Simulation summary

InGaZnO4 in the amorphous phase, O atom (of a hydroxyl; neighbours Zn at 2.04 Å (which has 5 O), Ga at 2.17 Å (6 O), In at 2.32 Å (6 O); H at 0.986 Å; 0.99 Å from the defect) at interstitial H (charge +1; as a hydroxyl; nearest metals Zn at 2.2 Å, In at 2.6 Å, Ga at 2.7 Å, In at 2.8 Å and Ga at 2.9 Å); LAK ΔSCF on r²SCAN geometries (remark: a learned potential made the glass; without the cell's charged background, about 0.2 eV higher per unit of positive charge); O 1s chemical shift in binding energy, referenced to the average of all O sites in the defect-free film: 1.35 eV